We ran ωB97M-V/SMD//B3LYP-D4 on the intermediate in the aqueous cleavage of the Si-Br bond of Si(SiH3)3-Br (a cluster model of silicon after a halogen's etch) by HF (6 further explicit waters, etchant at 1 mol/L, associative path; at this point: adduct) and found that its Si-Br Wiberg bond order (bond to the leaving group) is 0.26, its intrinsic atomic orbital charge on the central Si is 0.42 e, its intrinsic atomic orbital charge on the leaving Br is -0.69 e and its Si-F Wiberg bond order (new bond) is 0.44.